First-principles data

- (11-20) trigonal KAsSeO6 surface (P312, trigonal), 7.3 Å thick film: PBEsol calculated smallest valence-to-conduction band gap at the same k-point 2.091 eV
- trigonal Pb2MgSSe2 (P3m1, trigonal): HSE06 calculated smallest valence-to-conduction band gap at the same k-point 1.165 eV, directionally averaged hole effective mass (harmonic mean) 0.227 mₑ